Compound  System  Theory  Remark  Charge state stable throughout the band gap of Si0.75Ge0.25 [e]
Ge on Si's site near the interface of SiO2 on Si0.75Ge0.25(001) strained to Si  5.8 Å into the amorphous SiO2 from interface 1, at a site bonded to 4 O  HISS  one site in one model; shallow levels aren't counted  0.00